Computed values

monoclinic HfO2, Li_i-Mg_Hf pair, charge 0, spin 1/2, about C1 symmetry, nucleus: O with 1 Li at 1.97 Å and 3 Hf at 2.08 to 2.25 Å, 2.63 Å from the atom with the most spin | DD-PBE0 on HSE06 geometries (remark: this charge is never the stable one; the sign means little, as η is near 1) | CQ(¹⁷O): 1.87 MHz